{"compound": "Sr3Ga2Al2", "space_group": "C2/m", "system": "Zn substituting for Al, 1 in 8", "method": "DFT (PBEsol)", "energy of substitution [eV]": 0.12}
{"compound": "AgIn3As2S2", "space_group": "P-4m2", "system": "P_As, 1 in every 8 substituted", "method": "PET-OMat-S (machine-learned potential)", "energy of substitution [eV]": -0.02}
{"compound": "CsCl-type CoSi", "space_group": "Pm-3m", "system": "Mn_Co, 1 in every 16 substituted", "method": "r2SCAN+rVV10", "remark": "doubtful: it includes the strain energy of another functional's geometry", "energy of substitution [eV]": -0.30}
{"compound": "Pd3Sn2S2", "space_group": "I213", "system": "N_S, 1 in every 8 substituted", "method": "r2SCAN+SOC", "remark": "doubtful: it includes the strain energy of another functional's geometry", "energy of substitution [eV]": 2.15}